DFT results

crystal & space group & functional & formation energy [eV/atom] \\
\hline
SrAu2Al2 & P4/nmm & r²SCAN & -0.69 \\
RbHgZnCl5 & C2/c, #15 & r2SCAN+rVV10 & -1.44 \\
KAgScCl6 & C2, #5 & r2SCAN+rVV10 & -1.81 \\
Ca2Zn3GaAl4 & P-4m2 & r²SCAN & -0.33 \\
ZnCl6 & P-1 & r2SCAN+rVV10 & -0.68 \\
V6Au & R-3, #148 & r²SCAN & -0.06 \\
K2Mn2CrO6 & C2, #5 & r2SCAN+U & -2.06 \\
Pt3GeBi5 & P31m, #157 & r2SCAN+rVV10 & -0.22 \\